Calculated properties

GaAlN2 in Cm, (010) surface, 4.7 Å film / MACE-MPA-0+D3(BJ) (machine-learned potential) / surface energy γ 2.3 J/m2
LuNiP (110) in #216, thickness t = 4.1 Å / PET-OMat-S+D3(BJ) (machine-learned potential) / surface energy γ 1.6 J/m2
rutile TiO2 in P42/mnm, (001) surface, 4.5 Å film / PW91 (remark: doubtful: it includes the strain energy of another functional's geometry) / surface energy γ 1.9 J/m2 [measured: TiO2 (rutile, P42/mnm): mean surface energy = 2.2 J/m² (surface enthalpy)]
ordered Ta0.5Nb0.5Ru (110) in #123, thickness t = 10.7 Å / r²SCAN+rVV10 (remark: doubtful: it includes the strain energy of another functional's geometry) / surface energy γ 2.8 J/m2
cuprite (copper(I) oxide), (111) surface, thickness t = 9.8 Å / PET-MAD-S 1.6 (machine-learned potential) / surface energy γ 1.0 J/m2
L12 Pd3Fe (111), thickness t = 11.2 Å / LDA (VWN) (remark: doubtful: it includes the strain energy of another functional's geometry) / surface energy γ 1.9 J/m2
Ti2SiGe in C2/m, (010) surface, 7.3 Å film / PW91 (remark: doubtful: it includes the strain energy of another functional's geometry) / surface energy γ 1.6 J/m2
Hg2ZnTe3 in Imm2, (010) surface, 6.9 Å film / rSCAN (remark: doubtful: it includes the strain energy of another functional's geometry) / surface energy γ 0.2 J/m2